Computed values

glassy As34Se66 | r2SCAN+D3 (remark: a learned potential made the glass) | formation energy -0.014 eV/atom
glassy Si0.55Y0.45OxNy (N/(N+O) = 0.19) | r2SCAN (remark: a learned potential made the glass) | formation energy -2.941 eV/atom
glassy Si0.91Ti0.09OxNy (N/(N+O) = 0.37) | r2SCAN (remark: a learned potential made the glass) | formation energy -2.129 eV/atom
amorphous Si52La35Y13 oxynitride with 6% N | r2SCAN (remark: a learned potential made the glass) | formation energy -3.232 eV/atom
glassy As41Ge14Se45 | r2SCAN+D3 (remark: a learned potential made the glass) | formation energy -0.049 eV/atom
glassy As21S79 | r2SCAN+D3 (remark: a learned potential made the glass) | formation energy 0.019 eV/atom
glassy Si0.47Ta0.43Al0.1OxNy (N/(N+O) = 0.35) | r2SCAN (remark: a learned potential made the glass) | formation energy -2.188 eV/atom
glassy Si0.79Mg0.21O1.79 | r2SCAN (remark: a learned potential made the glass) | formation energy -2.892 eV/atom
glassy Si0.66Al0.22Y0.12OxNy (N/(N+O) = 0.11) | r2SCAN (remark: a learned potential made the glass) | formation energy -2.804 eV/atom
glassy Si0.42Y0.3Al0.28OxNy (N/(N+O) = 0.11) | r2SCAN (remark: a learned potential made the glass) | formation energy -3.023 eV/atom
glassy Si0.72Ta0.14Y0.14OxNy (N/(N+O) = 0.22) | r2SCAN (remark: a learned potential made the glass) | formation energy -2.542 eV/atom
amorphous Si56Mg25Sc19 oxide | r2SCAN (remark: a learned potential made the glass) | formation energy -3.064 eV/atom